HSE gives a near-interface N vacancy with incorporated F in the Si$_3$N$_4$/Si(001) stack (z = 0.3 Å into amorphous Si$_3$N$_4$, with z = 0 at interface 1) (remark: one site in one model; a nearby site is lower; a lower state of another sort isn't counted; the defect moves or rebonds away from this site; includes a wider rearrangement of the stack; not checked against measurements) a F binding energy (positive if bound) relative to interstitial F 4.5 Å into amorphous Si$_3$N$_4$, Fermi level at the VBM of Si of 5.11 eV.